r²SCAN+rVV10 gives Bi4FLa4O3S8 (I-42m) an imaginary part of the interband dielectric function at 3 eV of 8.2 and an imaginary part of the interband dielectric function at 5 eV of 6.1.
r2SCAN predicts that Ni2Si3Ti (I4/mmm) has an imaginary part of the interband dielectric function at 3 eV of 18 and an imaginary part of the interband dielectric function at 5 eV of 11.
r2SCAN predicts that Au2Ba3Ga2 (Immm) has an imaginary part of the interband dielectric function at 3 eV of 4.7 and an imaginary part of the interband dielectric function at 5 eV of 6.4.
r2SCAN gives Ga5HfRu (P4/mmm) an imaginary part of the interband dielectric function at 0.5 eV of 60, an imaginary part of the interband dielectric function at 0.75 eV of 34, an imaginary part of the interband dielectric function at 1 eV of 21, an imaginary part of the interband dielectric function at 1.25 eV of 18, an imaginary part of the interband dielectric function at 1.5 eV of 15 and an imaginary part of the interband dielectric function at 2 eV of 18.
r2SCAN predicts that AlNb6Ru2 (C2/m) has an imaginary part of the interband dielectric function at 0.5 eV of 95, an imaginary part of the interband dielectric function at 0.75 eV of 68, an imaginary part of the interband dielectric function at 1 eV of 57, an imaginary part of the interband dielectric function at 1.25 eV of 50, an imaginary part of the interband dielectric function at 1.5 eV of 45 and an imaginary part of the interband dielectric function at 2 eV of 33.
r2SCAN predicts that BiO6PtSr (P312) has an imaginary part of the interband dielectric function at 0.5 eV of 5.5, an imaginary part of the interband dielectric function at 0.75 eV of 1.0, an imaginary part of the interband dielectric function at 1 eV of 1.7, an imaginary part of the interband dielectric function at 1.25 eV of 2.2, an imaginary part of the interband dielectric function at 1.5 eV of 0.77 and an imaginary part of the interband dielectric function at 2 eV of 0.49.
r2SCAN predicts that IrSi3Th (I4mm) has an imaginary part of the interband dielectric function at 0.5 eV of 41, an imaginary part of the interband dielectric function at 0.75 eV of 26, an imaginary part of the interband dielectric function at 1 eV of 22, an imaginary part of the interband dielectric function at 1.25 eV of 17, an imaginary part of the interband dielectric function at 1.5 eV of 22 and an imaginary part of the interband dielectric function at 2 eV of 22.
r2SCAN gives TaW (Cmmm) an imaginary part of the interband dielectric function at 3 eV of 18 and an imaginary part of the interband dielectric function at 5 eV of 16.
r2SCAN gives CuRh (P4/nmm) an imaginary part of the interband dielectric function at 0.5 eV of 89, an imaginary part of the interband dielectric function at 0.75 eV of 109, an imaginary part of the interband dielectric function at 1 eV of 89, an imaginary part of the interband dielectric function at 1.25 eV of 53, an imaginary part of the interband dielectric function at 1.5 eV of 43 and an imaginary part of the interband dielectric function at 2 eV of 29.
r2SCAN gives Au2Cu4Zn (I4/mmm) an imaginary part of the interband dielectric function at 3 eV of 7.5 and an imaginary part of the interband dielectric function at 5 eV of 5.0.
r2SCAN gives B2Rh6Sn5 (P-62m) an imaginary part of the interband dielectric function at 3 eV of 15 and an imaginary part of the interband dielectric function at 5 eV of 11.
r2SCAN gives MoPt2 (I4/mmm) an imaginary part of the interband dielectric function at 0.5 eV of 105, an imaginary part of the interband dielectric function at 0.75 eV of 76, an imaginary part of the interband dielectric function at 1 eV of 59, an imaginary part of the interband dielectric function at 1.25 eV of 44, an imaginary part of the interband dielectric function at 1.5 eV of 40 and an imaginary part of the interband dielectric function at 2 eV of 26.
r2SCAN gives Al5CaRh (P4/mmm) an imaginary part of the interband dielectric function at 0.5 eV of 36, an imaginary part of the interband dielectric function at 0.75 eV of 43, an imaginary part of the interband dielectric function at 1 eV of 25, an imaginary part of the interband dielectric function at 1.25 eV of 24, an imaginary part of the interband dielectric function at 1.5 eV of 24 and an imaginary part of the interband dielectric function at 2 eV of 28.
r²SCAN+rVV10 predicts that CaPdSrZn (R3m) has an imaginary part of the interband dielectric function at 3 eV of 3.1 and an imaginary part of the interband dielectric function at 5 eV of 2.5.
r2SCAN gives Ca2CuRh4Sb3 (P-4m2) an imaginary part of the interband dielectric function at 0.5 eV of 51, an imaginary part of the interband dielectric function at 0.75 eV of 35, an imaginary part of the interband dielectric function at 1 eV of 34, an imaginary part of the interband dielectric function at 1.25 eV of 31, an imaginary part of the interband dielectric function at 1.5 eV of 22 and an imaginary part of the interband dielectric function at 2 eV of 13.
r2SCAN gives HfPSbTi (P63mc) an imaginary part of the interband dielectric function at 3 eV of 19 and an imaginary part of the interband dielectric function at 5 eV of 9.1.
r2SCAN predicts that Ir3Sc2Ti (P4/mmm) has an imaginary part of the interband dielectric function at 0.5 eV of 34, an imaginary part of the interband dielectric function at 0.75 eV of 28, an imaginary part of the interband dielectric function at 1 eV of 26, an imaginary part of the interband dielectric function at 1.25 eV of 27, an imaginary part of the interband dielectric function at 1.5 eV of 31 and an imaginary part of the interband dielectric function at 2 eV of 19.
r2SCAN gives F12Hg6Na (R-3) an imaginary part of the interband dielectric function at 0.5 eV of 5.7, an imaginary part of the interband dielectric function at 0.75 eV of 1.7, an imaginary part of the interband dielectric function at 1 eV of 0.69, an imaginary part of the interband dielectric function at 1.25 eV of 0.30, an imaginary part of the interband dielectric function at 1.5 eV of 0.18 and an imaginary part of the interband dielectric function at 2 eV of 0.10.
r2SCAN gives SrBi(BO3)2 (C2/c) an imaginary part of the interband dielectric function at 0.5 eV of 0.00, an imaginary part of the interband dielectric function at 0.75 eV of 0.00, an imaginary part of the interband dielectric function at 1 eV of 0.00, an imaginary part of the interband dielectric function at 1.25 eV of 0.65, an imaginary part of the interband dielectric function at 1.5 eV of 2.3 and an imaginary part of the interband dielectric function at 2 eV of 1.1.
r2SCAN predicts that Ir2HfGa (P4/mmm) has an imaginary part of the interband dielectric function at 3 eV of 22 and an imaginary part of the interband dielectric function at 5 eV of 14.
r2SCAN predicts that Nd3Pt4 (R-3) has an imaginary part of the interband dielectric function at 3 eV of 15 and an imaginary part of the interband dielectric function at 5 eV of 8.2.
r2SCAN gives Ca2In5Sn (Pbam) an imaginary part of the interband dielectric function at 0.5 eV of 85, an imaginary part of the interband dielectric function at 0.75 eV of 44, an imaginary part of the interband dielectric function at 1 eV of 61, an imaginary part of the interband dielectric function at 1.25 eV of 42, an imaginary part of the interband dielectric function at 1.5 eV of 27 and an imaginary part of the interband dielectric function at 2 eV of 15.
r2SCAN gives AgCu3Zn2 (C2/m) an imaginary part of the interband dielectric function at 3 eV of 8.7 and an imaginary part of the interband dielectric function at 5 eV of 4.6.
r2SCAN gives CaZrTaIr2 (I-4m2) an imaginary part of the interband dielectric function at 0.5 eV of 47, an imaginary part of the interband dielectric function at 0.75 eV of 35, an imaginary part of the interband dielectric function at 1 eV of 30, an imaginary part of the interband dielectric function at 1.25 eV of 15, an imaginary part of the interband dielectric function at 1.5 eV of 13 and an imaginary part of the interband dielectric function at 2 eV of 12.